Computed values

Within N12, a Lu atom occupying a La lattice site (Lu_La) in BaLa2O6Ru (space group R-3, rhombohedral) (on 1 of 8 sublattice sites) is found to have a total magnetization of the cell of 7.998 μ_B and a largest local spin magnetic moment μ_spin of 1.429 μ_B. Within SCAN, the (11-20) surface of SrRhO6At (space group P312) (5.4 Å film) is found to have a CBM depth below vacuum of 4.4 eV.